DFT results

Formula & Space group & Case & Theory & Remark & CBM depth below vacuum [eV] \\
\hline
HgTlCl & - & (100) thin film, about 9 Å thick (on the ordered crystal's own axes) & HSE06 & - & 3.68 \\
SrScSn(1 0 0) surface & No. 129 & 9.5 Å film & MS1 & - & 2.87 \\
SrSeO$_3$(1 0 0) surface & No. 11 & 16.9 Å film & LDA & - & 1.65 \\
AsP$_3$ & No. 6 & two-dimensional crystal, 1 layer & HSE06+D3(BJ) & doubtful & 3.78 \\
NaO & Cmce & (110) surface, 4.3 Å film & N12-SX & - & 1.08 \\
BiInSe$_3$(1 0 0) surface & No. 62 & 4.9 Å film & HISS & - & 4.73 \\
12H-CdI2 & P-3m1 & sheet, 1 layer & N12 & - & 3.60 \\
InSbO$_3$ & - & $\mathrm{Ge_{In}}$ in a sheet, 1 in 6 & PBEsol & - & 2.99 \\